Calculated properties

Formula; Case; Functional; Remark; Result
the reaction Ru(CH2CHCHCH2)(PhEt)* + O* → Ru(PhEt)* + CH2CHCHCH2O* on Ru(0001) precovered with 5.0 O per nm²; 1.59 nm² cell, PhEt: ethylbenzene; harmonic transition-state theory on RPBE//rev-vdW-DF2; "a pose with a barely broken bond is lower; an adsorbed state may be short-lived; the barrier may be far too high, as the path may not begin at the reactant's lowest pose; only an estimate, as no saddle converged; may be too fast, as any rise to the separated fragments isn't counted"; "log10 of the forward reaction rate per site in s⁻¹ at unit coverages and 200 °C -3.8; log10 of the forward reaction rate per site in s⁻¹ at unit coverages and 300 °C -0.7; log10 of the forward reaction rate per site in s⁻¹ at unit coverages and 400 °C 1.5"
the reaction CHCHCCHCHCHCCH* → CHCCHCHCHCCH* + CH* on Rh(100); -; harmonic transition-state theory on rev-vdW-DF2; this method missed its lab check on barriers; "200 °C forward rate constant, log10(k/s⁻¹) 2.1; 300 °C forward rate constant, log10(k/s⁻¹) 4.1; 400 °C forward rate constant, log10(k/s⁻¹) 5.5; log10 of the reverse rate constant in s⁻¹ at 300 °C, per site at unit coverages -1.9"
the reaction IrCl(CO)3* → IrCl(CO)2* + CO* on Ir(111) precovered with 15.5 Zn per nm²; 1.03 nm² cell; harmonic transition-state theory on optB88-vdW//rev-vdW-DF2; "the same calculation in rev-vdW-DF2 missed its lab check on clean surfaces' barriers; it may split as it lands; the barrier may be too high, as the path starts above the reactants' lowest state; the path may rise further; only an estimate, as no saddle converged; may be too fast, as any rise to the separated fragments isn't counted; further bonds break past the saddle"; "200 °C forward rate constant, log10(k/s⁻¹) -1.3; 300 °C forward rate constant, log10(k/s⁻¹) 1.1; 400 °C forward rate constant, log10(k/s⁻¹) 2.8"
Si2H6* → SiH3SiH2* + H* on the Ni-terminated (100) surface of δ-Ni2Si (b < a < c setting) with 2.9 CH2CHCH2/nm² preadsorbed; 1.05 nm² cell; harmonic transition-state theory on r2SCAN+rVV10//rev-vdW-DF2; "the same calculation in rev-vdW-DF2 missed its lab check on clean surfaces' barriers; the layer rearranges into a higher form than its reference, and a lower one may exist; it may split as it lands"; "200 °C forward rate constant, log10(k/s⁻¹) 13.0; 300 °C forward rate constant, log10(k/s⁻¹) 13.0; 400 °C forward rate constant, log10(k/s⁻¹) 13.0"
elementary step SiH2Cl2* → SiHCl2* + H* on CoSi2(111) (Si termination) with PF3 pre-adsorbed at 1.8 per nm²; 1.12 nm² cell; harmonic transition-state theory on r2SCAN+rVV10//rev-vdW-DF2; the same calculation in rev-vdW-DF2 missed its lab check on clean surfaces' barriers; "200 °C forward rate constant, log10(k/s⁻¹) 7.2; 300 °C forward rate constant, log10(k/s⁻¹) 8.0; 400 °C forward rate constant, log10(k/s⁻¹) 8.6; log10 of the reverse rate constant in s⁻¹ at 300 °C, per site at unit coverages -1.7; log10 γ (reaction probability per gas-phase collision with the surface, no blocking by the layer, 300 °C) -4.3"
reaction Mo(CH2CHCH2)Cp(CO)2* + O* → Mo(CH2CHCH2)Cp(CO)* + CO2* on Mo(110) precovered with 4.6 O per nm²; 1.75 nm² cell; harmonic transition-state theory on r2SCAN+rVV10//rev-vdW-DF2; "the same calculation in rev-vdW-DF2 missed its lab check on clean surfaces' barriers; the barrier may be too high, as the path starts above the reactants' lowest state; may be too fast, as any rise to the separated fragments isn't counted"; "log10 of the forward reaction rate per site in s⁻¹ at unit coverages and 200 °C -15.9; log10 of the forward reaction rate per site in s⁻¹ at unit coverages and 300 °C -10.8; log10 of the forward reaction rate per site in s⁻¹ at unit coverages and 400 °C -7.3"
reaction Al(C2H5)2(acac)* → Al(C2H5)2* + acac* on Al/Cu-terminated θ-CuAl2(101); acac: acetylacetonate; harmonic transition-state theory on RPBE//rev-vdW-DF2; "the barrier may be far too high, as the path may not begin at the reactant's lowest pose; DFT didn't follow the whole path; the reactant is unbound in this method, so this means little"; "200 °C forward rate constant, log10(k/s⁻¹) 8.8; 300 °C forward rate constant, log10(k/s⁻¹) 9.7; 400 °C forward rate constant, log10(k/s⁻¹) 10.4"
dissociation of adsorbed CH3N(CH2)CH2CH2N(CH3)CH3 into adsorbed CH3N(CH3)CH2CH2NCH3 and CH2 on the Al-terminated NiAl(100) surface; -; harmonic transition-state theory on RPBE//rev-vdW-DF2; the program warned about an electronic state; "200 °C forward rate constant, log10(k/s⁻¹) 4.7; 300 °C forward rate constant, log10(k/s⁻¹) 6.4; 400 °C forward rate constant, log10(k/s⁻¹) 7.5; log10 of the reverse rate constant in s⁻¹ at 300 °C, per site at unit coverages -5.0"
reaction Mo(CH3NCH2)(N(CH3)2)* → Mo(N(CH3)2)* + CH3NCH2* on Mo/Si-terminated tetragonal MoSi2(110); -; harmonic transition-state theory on RPBE//rev-vdW-DF2; "the saddle has no imaginary mode on a rigid slab; a much lower path may exist"; "200 °C forward rate constant, log10(k/s⁻¹) -0.1; 300 °C forward rate constant, log10(k/s⁻¹) 2.3; 400 °C forward rate constant, log10(k/s⁻¹) 4.0; log10 of the reverse rate constant in s⁻¹ at 300 °C, per site at unit coverages 4.1"
reaction Ni(iPr-dad)2* → Ni(iPr-dad)* + iPr-dad* on Ni/Si-terminated NiSi(111) precovered with 3.9 CH3 per nm²; 1.54 nm² cell, iPr-dad: 1,4-diisopropyl-1,4-diazabutadiene; harmonic transition-state theory on r2SCAN+rVV10//rev-vdW-DF2; "the same calculation in rev-vdW-DF2 missed its lab check on clean surfaces' barriers; DFT didn't follow the whole path; may be too fast, as any rise to the separated fragments isn't counted"; "200 °C forward rate constant, log10(k/s⁻¹) -3.3; 300 °C forward rate constant, log10(k/s⁻¹) -0.6; 400 °C forward rate constant, log10(k/s⁻¹) 1.2; log10 γ (reaction probability per gas-phase collision with the surface, no blocking by the layer, 300 °C) -11.8"
the reaction Hf(NH)F* → Hf(NH)* + F* on Hf/N-terminated HfN(100); -; harmonic transition-state theory on rev-vdW-DF2; this method missed its lab check on barriers; "200 °C forward rate constant, log10(k/s⁻¹) -2.2; 300 °C forward rate constant, log10(k/s⁻¹) 0.4; 400 °C forward rate constant, log10(k/s⁻¹) 2.3; log10 of the reverse rate constant in s⁻¹ at 300 °C, per site at unit coverages 6.7"
reaction Co(CO)3(NO)* → Co(CO)3* + NO* on Co/Si-terminated CoSi(100) precovered with 3.4 CO per nm²; 1.17 nm² cell; harmonic transition-state theory on r2SCAN+rVV10//rev-vdW-DF2; "the same calculation in rev-vdW-DF2 missed its lab check on clean surfaces' barriers; an adsorbed state may be short-lived; it may split as it lands; the barrier may be too high, as the path starts above the reactants' lowest state; the slab's lower magnetic state isn't used; may be too fast, as any rise to the separated fragments isn't counted"; "200 °C forward rate constant, log10(k/s⁻¹) 6.4; 300 °C forward rate constant, log10(k/s⁻¹) 7.5; 400 °C forward rate constant, log10(k/s⁻¹) 8.3"
Cl transfer from Al(CH3CH(CH2)CH3)3Cl* to the Al/Ru-terminated RuAl(110) surface to give Al(CH3CH(CH2)CH3)3* and Cl*; -; harmonic transition-state theory on rev-vdW-DF2; "this method missed its lab check on barriers; the barrier may be too low, as DFT didn't follow the whole path"; "200 °C forward rate constant, log10(k/s⁻¹) 8.3; 300 °C forward rate constant, log10(k/s⁻¹) 9.2; 400 °C forward rate constant, log10(k/s⁻¹) 9.7; log10 of the reverse rate constant in s⁻¹ at 300 °C, per site at unit coverages 1.3"
elementary step SiC(CH3)(NCH3)2* → Me-amd* + Si* on Co(0001) (Me-amd = N,N'-dimethylacetamidinate); Me-amd: N,N'-dimethylacetamidinate; harmonic transition-state theory on optB88-vdW//rev-vdW-DF2; "the same calculation in rev-vdW-DF2 missed its lab check on barriers; no saddle was found on the path"; "200 °C forward rate constant, log10(k/s⁻¹) 13.0; 300 °C forward rate constant, log10(k/s⁻¹) 13.1; 400 °C forward rate constant, log10(k/s⁻¹) 13.1; log10 of the reverse rate constant in s⁻¹ at 300 °C, per site at unit coverages 3.6"
Ti–N(CH3)2 bond scission in surface-bound Ti(N(CH3)2)4, yielding Ti(N(CH3)2)3* and N(CH3)2*, on the Si-terminated (111) facet of C54-phase TiSi2 with 13.2 coadsorbed H atoms per nm²; 1.82 nm² cell; harmonic transition-state theory on r2SCAN+rVV10//rev-vdW-DF2; "the same calculation in rev-vdW-DF2 missed its lab check on clean surfaces' barriers; the surface itself rearranges; the layer rearranges into a lower form than its reference; the layer has a lower arrangement that the search missed; counts from the reactant's rearranged layer; the top may be too high, as its layer is in a higher form than the reactant's; the search may have missed a lower arrangement of the layer; may include a further rebuilding of the surface; may be too fast, as any rise to the separated fragments isn't counted"; "200 °C forward rate constant, log10(k/s⁻¹) -4.2; 300 °C forward rate constant, log10(k/s⁻¹) -1.7; 400 °C forward rate constant, log10(k/s⁻¹) 0.0"
Ni(C2H5)Cl* → Ni(C2H4)Cl* + H* on the Al-terminated Ni2Al3(10-11) surface; -; harmonic transition-state theory on optB88-vdW//rev-vdW-DF2; "the same calculation in rev-vdW-DF2 missed its lab check on barriers; the barrier may be too low, as DFT didn't follow the whole path"; "200 °C forward rate constant, log10(k/s⁻¹) 9.3; 300 °C forward rate constant, log10(k/s⁻¹) 9.9; 400 °C forward rate constant, log10(k/s⁻¹) 10.4"